Calculated properties

According to r2SCAN ΔSCF, an In atom (with a share of the trapped electrons; neighbours O at 2.09, 2.23, 2.31 and 2.42 Å; nearest metal Zn at 2.79 Å; 1.69 Å from the defect) at an O vacancy with one H 2.7 Å away (charge -1; as H on metal; the missing O was bonded to 2 In and 1 Zn; the metals nearest to the vacant site are Zn at 1.7 Å, In at 1.7 Å, In at 2.3 Å, Zn at 3.2 Å and In at 3.3 Å) in low-density non-crystalline InGaZnO4 (mass density 5.53 g/cm³) (remark: not checked against measurements; a learned potential made the glass; metals trap two of the electrons, and in HSE06 such forms are almost never as stable as charge +1; without the cell's charged background, about 0.2 eV higher per unit of positive charge) has an In 3d core-level binding energy shift relative to the In average in the defect-free film of -0.54 eV.

At the HSE06-D3(BJ)//r2SCAN+rVV10 with a CCSD(T) cluster correction level, the etch step (*O)3Si(OH) + HF(g) + NH3(g) → (*O)3SiF + H2O(g) + NH3(g) (HF replacing OH, with NH3 as the proton's relay) on noncrystalline SiO2 with a mixed termination of Me3SiO (2.1 per nm²) and OH (2.1 per nm²) (initial coordination shell of the reacting Si: 4 O at 1.60, 1.61, 1.62 and 1.65 Å, scissile bond 1.62 Å, supercell area 1.45 nm²) (remark: r2SCAN+rVV10 missed its lab check on barriers; a proton is already shared or passed in the adsorbed state; one patch of a glass that a learned potential made; one site of one small amorphous model) shows a barrier height ΔE‡ above the adsorbed pre-reaction complex of 0.93 eV and a largest forward energy span between any two states of the reaction profile, including desorption of 1.11 eV.

According to HSE06, a V_O center in rutile (O2Ti) (spin state with total moment 1 μB for defect charge +1 and 2 μB for defect charge 0) (remark: depends on the cell's size; the host also self-traps holes; from an extrapolated curve; such barriers missed their lab check, and real ones can be far lower) has a classical hole trapping barrier from configuration-coordinate potential energy curves, defect charge 0 before capture of 1.49 eV and a non-radiative hole-capture barrier by Marcus theory, starting from charge state 0 of 1.47 eV.

According to HSE06, a nearest-neighbor F_O–La_Hf pair in HfO4Zr [Pc] (polar orthorhombic phase, Hf and Zr in alternate (001) planes, charge -1, spin 1/2, on the O site with 1 Hf and 2 Zr at a mean 2.11 Å, about C1 symmetry, nucleus: Zr with 7 O at 2.07 to 2.21 Å, 3.31 Å from the atom with the most spin) (remark: not checked against measurements) has a ⁹¹Zr quadrupole coupling constant CQ of 12.2 MHz and an asymmetry parameter of the electric-field-gradient (EFG) tensor of 0.68.

According to HISS, a Ge dangling bond (backed by three Si) with added Cl near the interface of SiO2 on relaxed Si0.75Ge0.25(001) (in the Si0.75Ge0.25, 0.6 Å away from interface 2) (remark: one site in one model; the site was built around H, so may be tight; a lower structure may be missing; not checked against measurements) has an energy released on binding a free Cl atom, with the defect in charge state 0 both before and after of 3.14 eV, a binding energy (BE) relative to gas-phase atomic Cl (EF − E_VBM = 0 in Si0.75Ge0.25, positive means bound) of 3.14 eV, an energy cost of removing the bound Cl as a free atom with EF at mid-gap of Si0.75Ge0.25 of 3.14 eV and a Cl binding energy Eb (free-atom reference, positive if bound, EF at the Si0.75Ge0.25 CBM) of 2.50 eV.

At the PBEsol ΔSCF on r2SCAN+rVV10 geometries level, an O atom (in C4H9O; bonded to C, and to Si of the surface) of reacted tBuOH (split into C4H9O (on Si) and H (on Ge)) on (2×1)-reconstructed Si0.5Ge0.5(100) with each dimer atom capped by a single H (at a coverage of 0.82/nm²) (remark: one random arrangement of the alloy; other products may be lower) shows an O 1s binding energy (referenced to the vacuum level of the adsorbate-free surface, calibrated to one measured line) of 536.20 eV.

At the optB88-vdW//rev-vdW-DF2 level, the reaction Ni(iPr-amd)* → Ni* + iPr-amd* on Al-terminated NiAl(100) (iPr-amd: N,N'-diisopropylacetamidinate) (remark: this method puts whole depositions too far uphill) shows a ΔEr (each adsorbed species calculated separately) of -0.35 eV.

At the r2SCAN level, P21/c-phase Hf0.5Zr0.5O2 doped with strontium (3.12% of cations), with oxygen vacancies on 1.56% of oxygen sites for charge compensation and on another 1.56% without compensation (stress-free, Zr16Hf15SrO62 SQS supercell, one configuration) (remark: not checked against measurements) shows a shortest axis of the pseudocubic unit cell of 5.138 Å, a bpc (apc ≤ bpc ≤ cpc) of 5.216 Å and a longest pseudocubic lattice parameter of 5.311 Å.

According to r2SCAN on r2SCAN+rVV10 geometries, intact adsorbed WF6 on bare monoclinic ZrO2(-111) (coverage 0.75 per nm²) (remark: at best metastable, as a reacted form is lower) has a change in the vacuum energy level from the adsorbate-free to the adsorbate-covered surface of 0.57 eV.

At the r2SCAN level, vacancy-mediated migration of beryllium in NV [P-6m2] (on the V sublattice, in a pair with one V vacancy) (remark: not checked against measurements; a structure wasn't relaxed in its final electronic state; activation energies built on it missed their lab check) shows a migration energy in the (001) plane of 2.78 eV, an upper bound on the barrier to 3D long-range migration, Em of 3.38 eV and a maximum saddle-point energy of the dopant-moving jumps, with the lowest dopant–vacancy pair as zero of 2.56 eV.

According to PW6B95-D3(BJ)//ωB97X-D3(BJ), the gas-phase ligand exchange GeCl4 + BBr3 → GeBrCl3 + BBr2Cl (remark: not checked against measurements) has an enthalpy of activation at 298 K (singlet pathway, from separated reactants) of 97.6 kJ/mol.

According to r2SCAN, BeSe [F-43m] (in shear on (111) along [11-2], other stresses relaxed) has an effective elastic constant of the slowest sound wave at shear strain γ = 42% of 6.4 GPa.